[CoCl₄(H₂O)₂]⁻ dissolved in water, singlet state, octahedral geometry by B3LYP-D4/C-PCM with no outer waters (remark: a closed shell was kept, though an open one is lower; a structure keeps a stray imaginary mode) => shortest Co–Cl bond length 2.249 Å, longest bonded Co–Cl distance 2.292 Å, Co–OH2 bond length 2.002 Å